Crystal & Symmetry & System & Theory & Remark & Formation energy [eV per atom] \\
\hline
orthorhombic Pb$_2$SnS$_3$ & Pmmn, #59 & - & r²SCAN & - & -0.58 \\
tetragonal Cd$_4$SnSe$_5$ & I$\bar{4}$, #82 & - & LDA & doubtful: it includes the strain energy of another functional's geometry & -0.41 \\
rhombohedral YSc$_3$O$_6$ & R$\bar{3}$, #148 & - & MS-B86bl & - & -3.40 \\
orthorhombic LuGaO$_3$ & Imma, #74 & - & SevenNet-0+D3(BJ) (machine-learned potential) & - & -2.81 \\
tetragonal MgIn$_2$Ga & I$\bar{4}$m2, #119 & - & PBEsol & - & -0.05 \\
orthorhombic C$_3$H$_7$NO$_2$Te & P2$_1$2$_1$2$_1$, #19 & - & MACE-MPA-0+D3(BJ) (machine-learned potential) & doubtful: it relaxed to a cell whose proportions differ from the given one's by over 8% & -0.50 \\
rhombohedral HgCrF$_6$ & R$\bar{3}$, #148 & - & r²SCAN & - & -2.26 \\
tetragonal CoRu$_2$Au & P4/mmm, #123 & - & r2SCAN+rVV10 & doubtful & 0.35 \\
orthorhombic TaCrIrNi & Pmmm, #47 & - & vdW-DF-C09 & doubtful: it includes the strain energy of another functional's geometry & -0.29 \\
FeCo3Ni3 & P63/m & - & r²SCAN & - & -0.06 \\
Sn2ZrSe5Te & P3m1 & - & r²SCAN & doubtful: it includes the strain energy of another functional's geometry & -0.75 \\
orthorhombic NbSi & Amm2, #38 & - & optB88-vdW & doubtful: it includes the strain energy of another functional's geometry & -0.23 \\
monoclinic AgCrTe$_2$ & Cm, #8 & - & PBEsol & not the ground state & -0.05 \\
hexagonal Mn$_2$InN & P6$_3$/mmc, #194 & - & HSE06 & not the ground state; doubtful: it includes the strain energy of another functional's geometry & 0.25 \\
monoclinic Be$_4$CdSnS$_6$ & P2/m, #10 & - & optB86b-vdW & doubtful: it includes the strain energy of another functional's geometry & -0.59 \\
orthorhombic Sn$_2$ZnS$_2$Se & Cmc2$_1$, #36 & - & MACE-MPA-0 (machine-learned potential) & - & -0.46 \\
tetragonal CaNi$_2$AlAs & I$\bar{4}$m2, #119 & - & RPA@r2SCAN & - & -0.44 \\
tetragonal Rh$_3$Ni$_3$Ru$_2$Al$_8$ & P4/mmm, #123 & ordering with P4/mmm symmetry, 83% of pairs unlike & r²SCAN & - & -0.88 \\
rhombohedral GeSb$_2$S$_4$ & R3m, #160 & - & rev-vdW-DF2 & - & -0.33 \\
trigonal Fe$_3$Al$_2$Sn & P$\bar{3}$m1, #164 & - & LDA & - & -0.24 \\
Ta2InSe2S2 & Cc & Cc order with 71% unlike pairs & N12 & doubtful: it includes the strain energy of another functional's geometry & -0.83 \\
tetragonal CoRh$_6$Pd & P4/mmm, #123 & - & PET-OMat-S (machine-learned potential) & - & 0.07 \\
tetragonal Na$_5$CuO$_2$Te & P4/mmm, #123 & - & PBEsol & - & -1.08 \\
tetragonal Ta$_3$Mo$_4$ & I4/mmm, #139 & - & PET-OMat-S (machine-learned potential) & - & -0.18 \\
orthorhombic Pt$_3$Ge & Imma, #74 & - & HSE06 & - & -0.46 \\
CsKLiSb & P21/m & - & LDA & doubtful: it includes the strain energy of another functional's geometry & -0.52 \\
tetragonal Sc$_5$Rh$_4$Cu & P4/mmm, #123 & - & r²SCAN & doubtful: it includes the strain energy of another functional's geometry & -0.92 \\
MnZnB & Cmmm & - & MACE-MPA-0 (machine-learned potential) & - & -0.23 \\
NaAg2ScCl6 & R3 & - & LDA & doubtful: it includes the strain energy of another functional's geometry & -1.60 \\
tetragonal Ti$_2$MnPt$_2$CoAl$_2$ & P$\bar{4}$m2, #115 & - & HSE06 & doubtful & -0.82 \\
cubic BaMg$_2$La & Fm$\bar{3}$m, #225 & - & HSE06 & doubtful: it includes the strain energy of another functional's geometry & -0.04 \\
Ti15Al6Bi2As & Fmmm & - & r²SCAN & - & -0.37 \\